Computed values

Within r2SCAN+rVV10, SnF₃ (space group P4₂/mcm, no. 132) is found to have a cell volume per atom of 14.5 Å3/atom.
The (010) surface of BePO2N (space group Cc) was studied in r²SCAN, where its ionization potential (IP) equals 7.34 eV.